Computed values

Task: estimate the ωB97M-V//ωB97X-D3(BJ) result for gaseous Ga(tBu) (name: (tert-butyl)gallium).
Answer: C 2p character of the orbital vacated on vertical ionization 39 %, Ga 4p character of the orbital vacated on vertical ionization 28 %, Ga 4s character of the orbital vacated on vertical ionization 15 %, H 1s character of the orbital vacated on vertical ionization 10 %, proportion of the orbital vacated on vertical ionisation lying outside the occupied shells of the free atoms 5 % and rms radius of the hole orbital for vertical ionization 2.1 Å

Task: estimate the ωB97M-V//ωB97X-D3(BJ) result for gaseous ScMe2(OH) (name: hydroxodimethylscandium).
Answer: C 2p character of the orbital vacated on vertical ionization 76 %, Sc 3d character of the orbital vacated on vertical ionization 7 %, C 2s character of the orbital vacated on vertical ionization 5 %, proportion of the orbital vacated on vertical ionisation lying outside the occupied shells of the free atoms 4 % and rms radius of the hole orbital for vertical ionization 2.0 Å

Q: What does ωB97M-V//ωB97X-D3(BJ) give for gaseous Co(MeCp)H (name: hydrido(methylcyclopentadienyl)cobalt) (remark: spin-contaminated)?
A: The C 2p character of the orbital vacated on vertical ionization is 76 %, the Co 3d character of the orbital vacated on vertical ionization is 9 %, the Co 4s character of the orbital vacated on vertical ionization is 7 %, the H 1s character of the orbital vacated on vertical ionization is 6 % and the rms radius of the hole orbital for vertical ionization is 2.0 Å.

Task: estimate the ωB97M-V//ωB97X-D3(BJ) result for gaseous c-C4H2F4 (name: 3,3,4,4-tetrafluorocyclobutene).
Answer: C 2p character of the orbital vacated on vertical ionization 83 %, F 2p character of the orbital vacated on vertical ionization 12 %, proportion of the orbital vacated on vertical ionisation lying outside the occupied shells of the free atoms 5 % and rms radius of the hole orbital for vertical ionization 1.4 Å

Task: estimate the ωB97M-V//ωB97X-D3(BJ) result for gaseous FeMe2 (name: dimethyliron).
Answer: C 2p character of the orbital vacated on vertical ionization 88 %, C 2s character of the orbital vacated on vertical ionization 7 % and rms radius of the hole orbital for vertical ionization 2.1 Å

Task: estimate the ωB97M-V//ωB97X-D3(BJ) result for gaseous AgCp (name: (cyclopentadienyl)silver).
Answer: C 2p character of the orbital vacated on vertical ionization 97 % and rms radius of the hole orbital for vertical ionization 1.8 Å

Task: estimate the ωB97M-V//ωB97X-D3(BJ) result for gaseous WF5(OtBu) (name: (tert-butoxo)pentafluorotungsten).
Answer: C 2p character of the orbital vacated on vertical ionization 42 %, O 2p character of the orbital vacated on vertical ionization 35 %, F 2p character of the orbital vacated on vertical ionization 8 %, H 1s character of the orbital vacated on vertical ionization 8 % and rms radius of the hole orbital for vertical ionization 1.9 Å

Q: What does ωB97M-V//ωB97X-D3(BJ) give for gaseous BH2Et (name: ethylborane)?
A: The C 2p character of the orbital vacated on vertical ionization is 48 %, the H 1s character of the orbital vacated on vertical ionization is 29 %, the B 2p character of the orbital vacated on vertical ionization is 18 % and the rms radius of the hole orbital for vertical ionization is 1.7 Å.

Task: estimate the ωB97M-V//ωB97X-D3(BJ) result for gaseous Nb(O)Me3 (name: trimethyloxoniobium).
Answer: C 2p character of the orbital vacated on vertical ionization 61 %, Nb 4d character of the orbital vacated on vertical ionization 22 %, O 2p character of the orbital vacated on vertical ionization 8 % and rms radius of the hole orbital for vertical ionization 1.9 Å

Task: estimate the ωB97M-V//ωB97X-D3(BJ) result for gaseous Hf(iPr)(OMe)3 (name: isopropyltrimethoxohafnium).
Answer: C 2p character of the orbital vacated on vertical ionization 60 %, H 1s character of the orbital vacated on vertical ionization 15 %, Hf 5d character of the orbital vacated on vertical ionization 12 %, Hf 6s character of the orbital vacated on vertical ionization 5 % and rms radius of the hole orbital for vertical ionization 1.7 Å

Task: estimate the ωB97M-V//ωB97X-D3(BJ) result for gaseous 2-C5F8 (name: octafluoro-2-pentyne).
Answer: C 2p character of the orbital vacated on vertical ionization 84 %, F 2p character of the orbital vacated on vertical ionization 10 %, proportion of the orbital vacated on vertical ionisation lying outside the occupied shells of the free atoms 5 % and rms radius of the hole orbital for vertical ionization 1.5 Å

Task: estimate the ωB97M-V//ωB97X-D3(BJ) result for gaseous Al(nPr)Cl2 (name: dichloro(propyl)aluminium).
Answer: C 2p character of the orbital vacated on vertical ionization 55 %, Cl 3p character of the orbital vacated on vertical ionization 22 %, H 1s character of the orbital vacated on vertical ionization 12 %, Al 3s character of the orbital vacated on vertical ionization 4 % and rms radius of the hole orbital for vertical ionization 2.0 Å

Task: estimate the ωB97M-V//ωB97X-D3(BJ) result for gaseous TaMe5 (name: pentamethyltantalum).
Answer: C 2p character of the orbital vacated on vertical ionization 68 %, Ta 5d character of the orbital vacated on vertical ionization 19 %, H 1s character of the orbital vacated on vertical ionization 6 %, C 2s character of the orbital vacated on vertical ionization 5 % and rms radius of the hole orbital for vertical ionization 2.0 Å

Q: What does ωB97M-V//ωB97X-D3(BJ) give for gaseous Ru(C2Me2)(CO)4 (name: (2-butyne)tetracarbonylruthenium)?
A: The C 2p character of the orbital vacated on vertical ionization is 38 %, the Ru 4d character of the orbital vacated on vertical ionization is 38 %, the C 2s character of the orbital vacated on vertical ionization is 11 %, the O 2p character of the orbital vacated on vertical ionization is 7 % and the rms radius of the hole orbital for vertical ionization is 1.9 Å.

Q: What does ωB97M-V//ωB97X-D3(BJ) give for gaseous SiPhCl3 (name: trichloro(phenyl)silane)?
A: The C 2p character of the orbital vacated on vertical ionization is 97 % and the rms radius of the hole orbital for vertical ionization is 1.8 Å.

Task: estimate the ωB97M-V//ωB97X-D3(BJ) result for gaseous TiMe4 (name: tetramethyltitanium).
Answer: C 2p character of the orbital vacated on vertical ionization 64 %, Ti 3d character of the orbital vacated on vertical ionization 27 % and rms radius of the hole orbital for vertical ionization 1.9 Å

Q: What does ωB97M-V//ωB97X-D3(BJ) give for gaseous CBr2I (name: dibromoiodomethyl radical)?
A: The C 2p character of the orbital vacated on vertical ionization is 48 %, the Br 4p character of the orbital vacated on vertical ionization is 29 %, the I 5p character of the orbital vacated on vertical ionization is 17 % and the rms radius of the hole orbital for vertical ionization is 1.9 Å.

Task: estimate the ωB97M-V//ωB97X-D3(BJ) result for gaseous IrCp(py) (name: (cyclopentadienyl)(pyridine)iridium).
Answer: C 2p character of the orbital vacated on vertical ionization 55 %, Ir 5d character of the orbital vacated on vertical ionization 26 %, N 2p character of the orbital vacated on vertical ionization 12 % and rms radius of the hole orbital for vertical ionization 2.1 Å

Q: What does ωB97M-V//ωB97X-D3(BJ) give for gaseous Sn(CH2tBu)Cl3 (name: trichloro(neopentyl)tin)?
A: The C 2p character of the orbital vacated on vertical ionization is 49 %, the Cl 3p character of the orbital vacated on vertical ionization is 36 %, the H 1s character of the orbital vacated on vertical ionization is 5 %, the Sn 5p character of the orbital vacated on vertical ionization is 5 % and the rms radius of the hole orbital for vertical ionization is 2.5 Å.

Q: What does ωB97M-V//ωB97X-D3(BJ) give for gaseous PbMe4 (name: tetramethyllead)?
A: The C 2p character of the orbital vacated on vertical ionization is 68 %, the Pb 6p character of the orbital vacated on vertical ionization is 19 %, the H 1s character of the orbital vacated on vertical ionization is 7 % and the rms radius of the hole orbital for vertical ionization is 2.0 Å.

Q: What does ωB97M-V//ωB97X-D3(BJ) give for gaseous BH2(vinyl) (name: vinylborane)?
A: The C 2p character of the orbital vacated on vertical ionization is 90 %, the B 2p character of the orbital vacated on vertical ionization is 5 %, the proportion of the orbital vacated on vertical ionisation lying outside the occupied shells of the free atoms is 5 % and the rms radius of the hole orbital for vertical ionization is 1.3 Å.

Q: What does ωB97M-V//ωB97X-D3(BJ) give for gaseous cod (name: 1,5-cyclooctadiene)?
A: The C 2p character of the orbital vacated on vertical ionization is 89 %, the H 1s character of the orbital vacated on vertical ionization is 9 % and the rms radius of the hole orbital for vertical ionization is 1.7 Å.

Q: What does ωB97M-V//ωB97X-D3(BJ) give for gaseous 2-C4F6 (name: hexafluoro-2-butyne)?
A: The C 2p character of the orbital vacated on vertical ionization is 84 %, the F 2p character of the orbital vacated on vertical ionization is 10 %, the proportion of the orbital vacated on vertical ionisation lying outside the occupied shells of the free atoms is 6 % and the rms radius of the hole orbital for vertical ionization is 1.4 Å.

Task: estimate the ωB97M-V//ωB97X-D3(BJ) result for gaseous InMe3(NMe3) (name: trimethyl(trimethylamine)indium).
Answer: C 2p character of the orbital vacated on vertical ionization 76 %, In 5p character of the orbital vacated on vertical ionization 11 %, H 1s character of the orbital vacated on vertical ionization 5 %, C 2s character of the orbital vacated on vertical ionization 5 % and rms radius of the hole orbital for vertical ionization 2.1 Å

Q: What does ωB97M-V//ωB97X-D3(BJ) give for gaseous CHFBr (name: bromofluoromethyl radical)?
A: The C 2p character of the orbital vacated on vertical ionization is 56 %, the Br 4p character of the orbital vacated on vertical ionization is 23 %, the F 2p character of the orbital vacated on vertical ionization is 11 %, the C 2s character of the orbital vacated on vertical ionization is 5 % and the rms radius of the hole orbital for vertical ionization is 1.5 Å.

Task: estimate the ωB97M-V//ωB97X-D3(BJ) result for gaseous GeMe4 (name: tetramethylgermane).
Answer: C 2p character of the orbital vacated on vertical ionization 67 %, Ge 4p character of the orbital vacated on vertical ionization 18 %, H 1s character of the orbital vacated on vertical ionization 10 % and rms radius of the hole orbital for vertical ionization 2.0 Å

Task: estimate the ωB97M-V//ωB97X-D3(BJ) result for gaseous CuCp(CNMe) (name: (cyclopentadienyl)(methyl isocyanide)copper).
Answer: C 2p character of the orbital vacated on vertical ionization 79 %, Cu 3d character of the orbital vacated on vertical ionization 17 % and rms radius of the hole orbital for vertical ionization 1.9 Å

Task: estimate the ωB97M-V//ωB97X-D3(BJ) result for gaseous Cu(acac)(CO) (name: (acetylacetonato)(carbonyl)copper).
Answer: C 2p character of the orbital vacated on vertical ionization 59 %, O 2p character of the orbital vacated on vertical ionization 35 % and rms radius of the hole orbital for vertical ionization 1.8 Å

Q: What does ωB97M-V//ωB97X-D3(BJ) give for gaseous C2F3 (name: trifluorovinyl radical)?
A: The C 2p character of the orbital vacated on vertical ionization is 62 %, the F 2p character of the orbital vacated on vertical ionization is 30 %, the proportion of the orbital vacated on vertical ionisation lying outside the occupied shells of the free atoms is 7 % and the rms radius of the hole orbital for vertical ionization is 1.4 Å.

Q: What does ωB97M-V//ωB97X-D3(BJ) give for gaseous IrCp(CO)(OH2) (name: aqua(carbonyl)(cyclopentadienyl)iridium)?
A: The C 2p character of the orbital vacated on vertical ionization is 48 %, the Ir 5d character of the orbital vacated on vertical ionization is 42 %, the O 2p character of the orbital vacated on vertical ionization is 7 % and the rms radius of the hole orbital for vertical ionization is 2.0 Å.

Task: estimate the ωB97M-V//ωB97X-D3(BJ) result for gaseous ZnMe2(PH3) (name: dimethyl(phosphine)zinc).
Answer: C 2p character of the orbital vacated on vertical ionization 86 %, C 2s character of the orbital vacated on vertical ionization 6 %, proportion of the orbital vacated on vertical ionisation lying outside the occupied shells of the free atoms 5 % and rms radius of the hole orbital for vertical ionization 2.0 Å

Task: estimate the ωB97M-V//ωB97X-D3(BJ) result for gaseous LaCp3 (name: tris(cyclopentadienyl)lanthanum).
Answer: C 2p character of the orbital vacated on vertical ionization 97 % and rms radius of the hole orbital for vertical ionization 3.0 Å